1. Bi$_{6}$TeO$_{12}$ (space group R$\bar{3}$): LDA theoretical max. energy gap near E$_{F}$ 2.561 eV, theoretical occupied-unoccupied gap 2.561 eV
2. CaZnSn (space group F$\bar{4}$3m), (110) surface plane, film 11.7 angstroms in thickness: optB88-vdW mean density of states in a window of roughly ±0.2 eV centred on E$_{F}$ 0.181 states/eV per atom
3. SrCa$_{2}$Pd$_{2}$ (space group P4/mbm), Pt-on-Pd substitution (Pt$_{\mathrm{Pd}}$), substitution level 1/12: HSE06 ΔE$_{sub}$ -0.47 eV
4. LiHfPtAl (space group F$\bar{4}$3m), neutral Pt monovacancy (V$_{\mathrm{Pt}}$), 32-atom supercell, referenced to the pure elements: LDA ΔE$_{f}$ 5.47 eV
5. ZrPtSe$_{2}$Te$_{2}$ (space group P3m1): optB88-vdW mean density of states in a window of roughly ±0.4 eV centred on E$_{F}$ 0.319 states/eV per atom
6. BaWO$_{4}$ (space group C2/c), Ge-on-O substitution (Ge$_{\mathrm{O}}$), substitution level 1/16: HSE06 (remark: doubtful: the cells may differ in a second way, such as a distortion that only some of them made, so their differences needn't come from the stated change) theoretical max. energy gap near E$_{F}$ 2.006 eV, theoretical occupied-unoccupied gap 1.843 eV
7. Mg$_{3}$TiNi$_{4}$ (space group P4/mmm): r²SCAN formation energy per atom -0.19 eV/atom
8. anti-Ruddlesden–Popper Ca$_{4}$Bi$_{2}$O: r²SCAN electron band mass 0.24 m₀